Task: estimate the r2SCAN+U+rVV10 result for triclinic (H₃O)PbFe₅(HSO₄)₆(SO₄)₆ (P1).
Answer: density 3.03 g/cm³ and energy above competing phases 16 meV/atom

Task: estimate the r2SCAN result for MnFeSi (P3m1).
Answer: density 7.22 g/cm³, energy above competing phases 135 meV/atom, cohesive energy 4.40 eV/atom and states at Fermi level 0.32 per eV per atom

Task: estimate the r2SCAN result for Ni3Ir13 (Amm2).
Answer: density 20.27 g/cm³, energy above competing phases 80 meV/atom, cohesive energy 6.59 eV/atom and states at Fermi level 1.09 per eV per atom

Task: estimate the r2SCAN+rVV10 result for tetragonal KMgSn (P4/nmm) (spin polarisation off).
Answer: density 3.09 g/cm³, cohesive energy 2.32 eV/atom and states at Fermi level 0.626 per eV per atom

Task: estimate the r2SCAN result for hexagonal HfInB (P-6m2).
Answer: density 10.17 g/cm³, cohesive energy 5.60 eV/atom and states at Fermi level 0.411 per eV per atom

Q: What does PBEsol give for tetragonal Sc₃Rh₄Hg₂H (I4/mmm)?
A: The density is 10.18 g/cm³, the energy above competing phases is 67 meV/atom and the states at Fermi level is 0.41 per eV per atom.

Task: estimate the r2SCAN+rVV10 result for tetragonal ordered Mg₀.₂Cd₀.₄Zn₀.₄Se (I-4m2).
Answer: density 5.06 g/cm³, energy above competing phases 21 meV/atom and cohesive energy 3.03 eV/atom

Task: estimate the r2SCAN result for rhombohedral Pt₈Pb (R-3m).
Answer: density 20.23 g/cm³, energy above competing phases 58 meV/atom, cohesive energy 5.37 eV/atom and states at Fermi level 1.33 per eV per atom

Q: What does r2SCAN+rVV10 give for orthorhombic ordered In₂Se₁.₇₅S₁.₂₅ (Imm2)?
A: The density is 5.16 g/cm³, the energy above competing phases is 19 meV/atom and the cohesive energy is 3.47 eV/atom.

Task: estimate the r2SCAN result for tetragonal BeGa₂SiAs₄ (I-4).
Answer: density 4.77 g/cm³, energy above competing phases 4 meV/atom and cohesive energy 3.57 eV/atom

Task: estimate the r2SCAN result for orthorhombic GaO (Pbca).
Answer: density 4.94 g/cm³, energy above competing phases -31 meV/atom and cohesive energy 4.57 eV/atom

Q: What does r2SCAN+rVV10 give for Pr3Ag3Sb4 (I-43d)?
A: The density is 7.97 g/cm³ and the energy above competing phases is 65 meV/atom.

Task: estimate the r2SCAN+rVV10 result for monoclinic LiP₃ (P2₁/m).
Answer: density 2.06 g/cm³, energy above competing phases 93 meV/atom and cohesive energy 3.33 eV/atom

Task: estimate the r2SCAN+rVV10 result for tetragonal ordered PbZr₀.₇₅Ti₀.₂₅O₃ (I4mm).
Answer: density 7.95 g/cm³, energy above competing phases 36 meV/atom and cohesive energy 6.18 eV/atom

Task: estimate the r2SCAN result for ZrW3Zn (P4/nmm).
Answer: density 13.91 g/cm³, cohesive energy 6.29 eV/atom and states at Fermi level 0.527 per eV per atom

Task: estimate the r2SCAN result for tetragonal SrCe₂O₄ (I-42d).
Answer: density 6.87 g/cm³, energy above competing phases 71 meV/atom and cohesive energy 6.40 eV/atom